Computed values

According to r²SCAN, double perovskite caesium silver indium bromide has an incompressibility of 27 GPa. According to SevenNet-l3i5 (machine-learned potential), TaWMoAl (F-43m) has an incompressibility of 237 GPa.